First-principles data

Q: What does LDA give for tetragonal Cs<sub>2</sub>MgSnTe<sub>4</sub> in I-42m, #121?
A: The electron effective mass m* is 0.38 m_e.

Q: What does PET-MAD-S 1.6 (machine-learned potential) give for hexagonal Ag<sub>5</sub>In in P-6m2, #187?
A: The minimum optical phonon frequency ω<sub>min</sub> at the Γ point (imaginary modes negative) is 36.73 cm⁻¹.

Q: What does PBEsol+DMFT give for trigonal LiRhTe<sub>2</sub> in P-3m1, #164?
A: The largest long-lived d-shell local moment in the paramagnetic state is 0.041 μ_B, the instantaneous d-shell moment (maximum over sites) is 1.134 μ_B and the quasiparticle mass enhancement is 1.047.

Q: What does r2SCAN give for Ti2NbAl3 in Cmmm?
A: The EPC constant λ is 0.450 and the 300 K electron mean free path is 6.526 nm.

Q: What does r2SCAN give for tetragonal TaRu<sub>5</sub>Si<sub>4</sub> in P4/mmm, #123 (+1.5% (110) biaxial strain, out-of-plane dimension fixed) (remark: doubtful)?
A: The elastic strain energy is 10.72 meV atom⁻¹.

Q: What does revTPSS give for monoclinic Rb<sub>2</sub>HOBr in P2<sub>1</sub>/m, #11 (ε_[001] = +0.5%, uniaxial)?
A: The calculated VBM–CBM gap is 3.85 eV.

Q: What does optB88-vdW give for rhombohedral ordered In<sub>1.5</sub>Ga<sub>0.5</sub>Se<sub>3</sub> in R3, #146?
A: The near-Fermi-level density of states (DOS, window half-width ≈ 0.2 eV) is 0.158 states/eV per atom.

Q: What does r2SCAN give for cubic NiPt<sub>3</sub>Al<sub>8</sub> in Pm-3m, #221?
A: The enthalpy of formation is -0.84 eV/atom.

Task: estimate the LDA result for monoclinic Tl<sub>2</sub>Li<sub>3</sub>I<sub>5</sub> in C2/m, #12 (remark: doubtful: this method may have relaxed the cell to another structure than the given one).
Answer: incompressibility 26 GPa

Q: What does B3PW91 give for rhombohedral HgGa<sub>4</sub>Sb<sub>4</sub>Te in R3m, #160 (ε_[11-20] = +1%, uniaxial)?
A: The calculated VBM–CBM gap is 0.62 eV.

Task: estimate the HSE06 result for orthorhombic CaMgInZn<sub>2</sub> in F222, #22.
Answer: mean atomic volume 22.7 Å3/atom

Q: What does r2SCAN give for monoclinic La<sub>4</sub>PAsSb<sub>2</sub> in P2/m, #10?
A: The near-Fermi-level density of states (DOS, window half-width ≈ 0.2 eV) is 0.071 states/eV per atom.